Formula  Symmetry  System  Theory  Result
skutterudite-type NiSb3 (211)  -  Ni2Sb2 termination above 2 Sb and, on the other side, 2 Sb termination above Sb  r2SCAN  average surface energy 0.67 J/m^2; half the trace of the mean surface stress tensor (tensile positive) 1.0 N/m
nickel niobium selenide NiNb3Se6  P6322  (0001) surface plane, Ni termination above 3 Se and, on the other side, 3 Se termination above 3 Nb  r2SCAN  average surface energy 0.47 J/m^2; half the trace of the mean surface stress tensor (tensile positive) -0.1 N/m
intermetallic Sc5Ag4Zn (001)  P4/mmm  Ag termination above Sc, Ag, Sc, Ag, Sc and Zn and, on the other side, Sc termination above Ag, Sc and Zn  r2SCAN  average surface energy 1.46 J/m^2; half the trace of the mean surface stress tensor (tensile positive) 1.3 N/m
scandium aluminum nitride ScAl7N8  Cm  (110) surface plane, ScAl termination above 2 N and, on the other side, 2 Al termination above 2 N and 2 N  r2SCAN  average surface energy 2.98 J/m^2; half the trace of the mean surface stress tensor (tensile positive) 0.6 N/m
rubidium copper uranium sulfide RbCuUS3  Cmcm  (001) surface plane, RbCuS termination above S and, on the other side, S termination above U  r2SCAN  average surface energy 0.52 J/m^2; half the trace of the mean surface stress tensor (tensile positive) 0.5 N/m
NbPt2Zn  P4/mmm  (001) surface, ending in Zn over Pt and, on the other side, ending in Pt over Nb  r2SCAN  average surface energy 1.69 J/m^2; half the trace of the mean surface stress tensor (tensile positive) 1.0 N/m
D022 TaNi3 (101)  -  Ni termination above Ta and, on the other side, Ni termination above Ni and Ta  r2SCAN  average surface energy 3.10 J/m^2; half the trace of the mean surface stress tensor (tensile positive) 2.4 N/m
Mg3W2Al18  Fd-3m  (111) surface, ending in 3 Al over 3 Al and Mg and, on the other side, ending in 6 Al over 3 Al  r2SCAN  average surface energy 1.11 J/m^2; half the trace of the mean surface stress tensor (tensile positive) 1.8 N/m
CaPt2O4  P42/mmc  (210) surface, ending in Ca over 2 O (out of PtO4), CaPt (out of CaPt2), PtO2 (out of PtO4) and Ca and, on the other side, ending in 2 O (out of PtO4) over Pt (out of CaPt2), PtO2 (out of PtO4) and PtO4  r2SCAN  average surface energy 0.99 J/m^2; half the trace of the mean surface stress tensor (tensile positive) 0.1 N/m
intermetallic YAuAl3 (001)  I4mm  Y termination above Al and, on the other side, Au termination above 2 Al  r2SCAN  average surface energy 1.54 J/m^2; half the trace of the mean surface stress tensor (tensile positive) -0.7 N/m
Y2Ti3Si4  P21/c  (001) surface, ending in Ti over Y and, on the other side, ending in Y over 2 Si  r2SCAN  average surface energy 1.78 J/m^2; half the trace of the mean surface stress tensor (tensile positive) 1.4 N/m
zeta′-Au5Sn (10-11)  -  Sn termination above Au and, on the other side, Au termination above Au and Au  r2SCAN  average surface energy 0.72 J/m^2; half the trace of the mean surface stress tensor (tensile positive) 0.9 N/m
cubic Laves phase EuPt2 (100)  -  2 Pt termination above Eu and, on the other side, Eu termination above 2 Pt  r2SCAN  average surface energy 1.46 J/m^2; half the trace of the mean surface stress tensor (tensile positive) 1.8 N/m
Cu2TeS3 (110)  Cc  S termination above Te and CuS and, on the other side, Te termination above S and Cu  r2SCAN  average surface energy 0.30 J/m^2; half the trace of the mean surface stress tensor (tensile positive) 0.6 N/m
La8GeSe3S4  R-3m  (0001) surface, ending in half a plane of S over 4 La  r²SCAN+rVV10  average surface energy 1.34 J/m^2; half the trace of the mean surface stress tensor (tensile positive) -0.1 N/m
CuNi3O4  Cmmm  (010) surface, ending in O over 2 Ni and, on the other side, ending in CuNiO2 over O  r²SCAN+U  average surface energy 0.90 J/m^2; energy separation of unfilled surface states below the conduction-band bottom 0.42 eV; half the trace of the mean surface stress tensor (tensile positive) 3.1 N/m
Zn2Si2As3P (11-1)  C2  ZnAs termination above SiAs and, on the other side, ZnSiAsP termination above SiAs  r2SCAN  average surface energy 0.82 J/m^2; energy separation of unfilled surface states below the conduction-band bottom 0.72 eV; half the trace of the mean surface stress tensor (tensile positive) 0.8 N/m
LaOs2Si2  I4/mmm  (001) surface, ending in Si over 2 Os and, on the other side, ending in La over Si  r2SCAN  average surface energy 1.51 J/m^2; half the trace of the mean surface stress tensor (tensile positive) 0.4 N/m
MnFe3B4  Pm  (100) surface, ending in MnB over FeB and, on the other side, ending in FeB over FeB and FeB  r2SCAN  average surface energy 2.56 J/m^2; half the trace of the mean surface stress tensor (tensile positive) 2.5 N/m
zinc gallium chromium telluride Zn2GaCr3Te8  R-3m  (0001) surface plane, Ga termination above Zn and, on the other side, Zn termination above 4 Te  r²SCAN+rVV10  average surface energy 0.52 J/m^2; half the trace of the mean surface stress tensor (tensile positive) 0.5 N/m
calcium nickel silicide Ca3Ni4Si4  I-43m  (211) surface plane, Ca (out of CaNiSi) termination above Si and, on the other side, NiSi (out of CaNiSi) termination above 2 Ni  r2SCAN  average surface energy 1.38 J/m^2; half the trace of the mean surface stress tensor (tensile positive) 1.2 N/m
hafnium nickel copper silicide HfNiCuSi2  I-4m2  (001) surface plane, Si termination above Hf and, on the other side, NiCu termination above Si  r2SCAN  average surface energy 2.32 J/m^2; half the trace of the mean surface stress tensor (tensile positive) 2.4 N/m
intermetallic V2PdPt3 (010)  Pmm2  VPt2 termination above VPdPt and, on the other side, VPdPt termination above VPt2  r2SCAN  average surface energy 2.61 J/m^2; half the trace of the mean surface stress tensor (tensile positive) 1.9 N/m
intermetallic Na4AuTl (010)  Fmmm  3 Na termination above 2 Au and, on the other side, Na2Tl2 termination above 3 Na  r2SCAN  average surface energy 0.45 J/m^2; half the trace of the mean surface stress tensor (tensile positive) -0.1 N/m